With DFT-r2SCAN, we obtain for YSc3Ni4 in R-3m a shear modulus of 35 GPa and a Young's modulus of 93 GPa.